crystal & symmetry & system & functional & result & experiment \\
\hline
C15 HfFe$_{2}$ & - & (211) surface plane & r²SCAN & WF 3.93 eV & - \\
tetragonal MgCdGe$_{2}$P$_{4}$ & I$\bar{4}$ & - & DD-r²SCANH with spin-orbit coupling & bandgap difference (lowest direct − fundamental, DD-r2SCANH) 0.01 eV & - \\
cuprite Cu$_{2}$O & - & - & HSE06 & calculated band gap 1.96 eV & band gap 2.0 eV (cuprite) \\
La3YO6 & R-3 & - & DD-r²SCANH with spin-orbit coupling & bandgap difference (lowest direct − fundamental, DD-r2SCANH) 0.00 eV & - \\
trigonal PbMg$_{2}$F$_{6}$ & P$\bar{3}$1m & - & r²SCAN+rVV10 & mean atomic volume 13.7 A^3/atom & - \\
tetragonal CsYS$_{4}$ & P4/nbm & - & r²SCAN+rVV10 & bulk modulus B 48 GPa & - \\
orthorhombic Cd$_{4}$Zn$_{11}$CrSe$_{16}$ & I222 & (001) surface plane & r²SCAN & surface energy 0.53 J/m² & - \\
orthorhombic Sr$_{2}$BiO$_{4}$ & Pbam & (111) surface plane & r²SCAN & surface energy 0.66 J/m² & - \\
PbTeO3 & P41 & - & r²SCAN+rVV10 & shear modulus of elasticity 25 GPa; modulus of elasticity in tension 64 GPa & - \\
GeSiTe3 & P1 & - & r²SCAN+rVV10 & formation energy from the elements -0.07 eV per atom & - \\
Sr3CaHf4O12 & Pm & - & an optimally tuned hybrid (PBE-based, with a spin-orbit correction) & min. direct gap minus E$_{g}$ (optimally tuned hybrid DFT) 0.00 eV & - \\
orthorhombic Cs$_{2}$ZnTe$_{2}$ & Ibam & - & r²SCAN & mass density 4.49 g/cm3; E$_{hull}$ (compound itself excluded from the hull) -52 meV atom⁻¹; atomization energy per atom 2.56 eV per atom & - \\
hexagonal Zr$_{5}$Pb$_{3}$Te & P6$_{3}$/mcm & - & r²SCAN & net spin moment 0.00 μ_B/atom & - \\
trigonal Ti$_{2}$Re & P$\bar{3}$m1 & - & r²SCAN+rVV10 & formation energy from the elements -0.33 eV per atom & - \\
rhombohedral NaScTe$_{2}$ & R$\bar{3}$m & - & r²SCAN+rVV10 & mean atomic volume 28.4 A^3/atom & - \\
Sc3Te2Se2 & C2/m & (101) surface & r²SCAN & surface energy 0.46 J/m² & - \\
cubic CdS & F$\bar{4}$3m & neutral vacancy on the S sublattice, at the S-rich extreme & r²SCAN+rVV10 & ΔE$_{f}$ 2.99 eV & - \\
Co2Ni5 & C2/c & (31-2) surface & r²SCAN & WF 4.78 eV & - \\
GaAlTe2Se & Cc & - & HSE06 & calculated band gap 1.57 eV & - \\
tetragonal AgScTe$_{2}$ & P$\bar{4}$2$_{1}$m & - & HSE06 & calculated min. direct gap 1.05 eV; bandgap calculated with spin–orbit coupling (SOC) 0.91 eV & - \\
Ag3AsSe4 & Pmn21 & - & HSE06 & calculated min. direct gap 0.97 eV & - \\
rhombohedral NaBiSe$_{2}$ & R$\bar{3}$m & - & r²SCAN+rVV10 & calculated band gap 1.46 eV & - \\
Cr5Ga & Cmmm & (010) surface & r²SCAN & hydrogen adsorption energy calculated with the r²SCAN functional -0.90 eV; ΔE_OH* (r2SCAN) -1.859 eV; ΔE(H*) − ΔE(OH*) computed with r2SCAN 0.96 eV & - \\
triclinic Pd$_{13}$B$_{2}$ & P$\bar{1}$ & - & r²SCAN & mass density 11.03 g/cm3; E$_{hull}$ (compound itself excluded from the hull) 18 meV atom⁻¹; atomization energy per atom 4.55 eV per atom; N(E$_{F}$) 0.72 per eV per atom & - \\
CaPtAl & Pnma & (101) surface & RPBE & DFT-RPBE adsorption energy E$_{ads}$ of H -0.271 eV; *CO adsorption energy ΔE from RPBE -0.91 eV; RPBE adsorption energy of H relative to that of CO 0.64 eV & - \\
NaGaGe$_{2}$O$_{6}$ clinopyroxene & - & neutral vacancy on the O sublattice & HSE06 & net moment change per monovacancy (ΔM$_{vac}$) 0.00 μ_B & - \\
BiZrO3F & P-1 & (010) surface & r²SCAN+rVV10 & surface energy 0.59 J/m² & - \\
tetragonal Ca$_{2}$CdZn$_{2}$Se$_{5}$ & I$\bar{4}$m2 & - & DD-r²SCANH with spin-orbit coupling & calculated band gap 2.84 eV & - \\
cubic Nb$_{3}$In & Pm$\bar{3}$n & (100) surface plane & r²SCAN & WF 3.92 eV & - \\
orthorhombic Al$_{5}$As$_{3}$Se$_{3}$ & Pmm2 & - & HSE06 & calculated min. direct gap 2.07 eV & - \\
Bi3GaO6 & Cmc21 & (110) surface & r²SCAN & surface energy 0.37 J/m² & - \\
Nb$_{2}$CP MAX phase & - & (10$\bar{1}$0) surface plane & GGA-PBEsol & surface energy 2.11 J/m² & - \\